Simulation summary

aqueous conversion of [Sn(H3SiO4)(OH)3(H2O)2] (distorted octahedral, singlet, ligand bound by 1 O, protonated at O ×3) to [Sn(H3SiO4)(OH)3(H2O)] (trigonal bipyramidal, singlet, ligand bound by 1 O, protonated at O ×3), balanced by liquid water; ligand, in any protonation state: silicate
functional: PBE0-D3(BJ)/SMD//B3LYP-D4 with no outer waters
remark: not checked against measurements
standard free energy change ΔG° at 25 °C: 5.5 kJ/mol